Formula, Space group, Case, Functional, Remark, Ionization potential (IP) [eV], experiment
gallium telluride (GaTe), R3m, "2D slab, number of layers: 2", rSCAN, -, 5.19, GaTe (C2/m): ionisation energy 4.95 eV
Sc3InAlN5, I4mm, "(110) surface, 8.9 Å film", GGA-PBE, -, 3.82, -
cesium lithium chromate (CsLiCrO4), F-43m, "(110) surface plane, 14.5-Å-thick slab", GGA-PBEsol, doubtful, 6.30, -
ZnHgSe2, R3m, "(11-20) surface plane, 4.1-Å-thick slab", r²SCAN, -, 5.86, -
MnSr2O4, -, "(001) thin film, roughly 12 angstroms thick", r²SCAN, not the ground state, 3.84, -
PbGeAs2, Cm, "2D slab, number of layers: 2", r²SCAN, -, 4.88, -
CuLaO2, -, "(11-20) thin film, roughly 8 angstroms thick", HSEsol, -, 4.92, -
AlGaNAs, R3m, "(11-20) surface plane, 5.3-Å-thick slab", revPBE, -, 4.64, -
GaSb, -, "(10-10) film, about 11 Å thick", GGA-PBEsol, -, 4.48, -
magnesium tantalate (MgTa2O6), Pmn21, "(110) surface plane, 8.9-Å-thick slab", GGA-PBEsol, -, 8.29, -
β-germanium nitride, -, "(0001) surface plane, 4.6-Å-thick slab", GGA-PBE, -, 5.96, -
cubic cadmium sulphide, F-43m, "(110) surface plane, 10.3-Å-thick slab", PW91, -, 5.98, "CdS (phase not stated): ionisation energy 6.7 eV (single crystal, (110) face, 1x1 surface)"